DFT results

Cd2 O7 Si2 Zn1 (space group P-42_1m, no. 113) by DFT-r2SCAN -> computed least direct gap 2.56 eV
TlBrO3 (space group R3m) by DFT-r2SCAN (remark: without LO-TO splitting) -> top optical phonon 794 cm-1